According to r2SCAN meta-GGA, ordered MgSn<sub>0.5</sub>Ge<sub>0.5</sub>Sb<sub>0.0625</sub>P<sub>1.9375</sub>(11-1) [P1, No. 1] has a surface energy per unit area of 0.78 J m-2. At the r2SCAN meta-GGA level, the (013) surface of HfMoTc [Imma] shows a surface energy per unit area of 2.81 J m-2. According to r2SCAN meta-GGA, a (112)-oriented surface of lanthanum bismuth telluride (La<sub>4</sub>Bi<sub>2</sub>Te) [I-42d, No. 122] has a surface energy per unit area of 0.79 J m-2. According to r2SCAN meta-GGA, a (1-12)-oriented surface of Ni<sub>2</sub>Pt<sub>3</sub> intermetallic [P-1, No. 2] has a surface energy per unit area of 1.72 J m-2. According to r2SCAN meta-GGA, the (031) surface of NaZnGe [Imm2] has a surface energy per unit area of 0.51 J m-2. According to r2SCAN meta-GGA, ordered Mg<sub>0.1875</sub>Cd<sub>0.0625</sub>Zn<sub>0.75</sub>S(100) [I-43m, No. 217] has a surface energy per unit area of 1.13 J m-2. At the r2SCAN meta-GGA level, a (01-12)-oriented surface of Co<sub>3</sub>Ru<sub>4</sub> intermetallic [R-3m, No. 166] shows a surface energy per unit area of 2.62 J m-2. According to r2SCAN meta-GGA, a (101)-oriented surface of copper selenide (Cu<sub>3</sub>Se<sub>2</sub>) [P-42<sub>1</sub>m, No. 113] has a surface energy per unit area of 0.43 J m-2. According to r²SCAN+rVV10, a (130)-oriented surface of potassium neodymium copper sulfide (KNd<sub>2</sub>CuS<sub>4</sub>) [Cmcm, No. 63] has a surface energy per unit area of 0.60 J m-2. According to r2SCAN meta-GGA, Sc<sub>4</sub>Te<sub>3</sub>S<sub>2</sub>(31-2) [C2/m, No. 12] has a surface energy per unit area of 0.39 J m-2. According to r²SCAN+rVV10, a (0001)-oriented surface of YRh<sub>2</sub> intermetallic [P6<sub>3</sub>/mmc, No. 194] has a surface energy per unit area of 2.16 J m-2. According to r2SCAN meta-GGA, a (21-31)-oriented surface of samarium rhodium germanide (Sm<sub>2</sub>RhGe<sub>3</sub>) [P6/mmm, No. 191] has a surface energy per unit area of 1.23 J m-2. At the r2SCAN meta-GGA level, the (211) surface of CaPdCu [Imma] shows a surface energy per unit area of 1.06 J m-2. At the r2SCAN meta-GGA level, the (10-1) surface of Sr5LaO6 [C2/m] shows a surface energy per unit area of 0.47 J m-2. According to r2SCAN meta-GGA, a (310)-oriented surface of La<sub>3</sub>Au<sub>3</sub>Bi<sub>4</sub> intermetallic [I-43d, No. 220] has a surface energy per unit area of 0.85 J m-2. According to r2SCAN meta-GGA, the (40-1) surface of Sc2InS4 [C2/m] has a surface energy per unit area of 0.44 J m-2. According to r²SCAN+rVV10, ordered Cd<sub>0.875</sub>Zn<sub>0.125</sub>Te(210) [F-43m, No. 216] has a surface energy per unit area of 0.57 J m-2. According to r²SCAN+rVV10, a (101)-oriented surface of LaRhBi<sub>2</sub> intermetallic [P4/nmm, No. 129] has a surface energy per unit area of 0.81 J m-2. At the r2SCAN meta-GGA level, the (01-12) surface of Ti3TaC2 [R-3m] shows a surface energy per unit area of 2.09 J m-2. According to r²SCAN+rVV10, half-Heusler LaPdBi(110) has a surface energy per unit area of 1.15 J m-2. According to r2SCAN meta-GGA, a (221)-oriented surface of palladium telluride (Pd<sub>13</sub>Te<sub>2</sub>) [P-1, No. 2] has a surface energy per unit area of 1.22 J m-2. According to r2SCAN meta-GGA, a (001)-oriented surface of scandium hafnium germanide (ScHfGe<sub>4</sub>) [Amm2, No. 38] has a surface energy per unit area of 1.43 J m-2. At the RPBE level, ordered Hg<sub>0.5</sub>Zn<sub>0.5</sub>SnSb<sub>2</sub>(213) [I-4, No. 82] shows a surface energy per unit area of 0.28 J m-2. According to r2SCAN meta-GGA, the (110) surface of ZrCoNi [Imma] has a surface energy per unit area of 2.15 J m-2.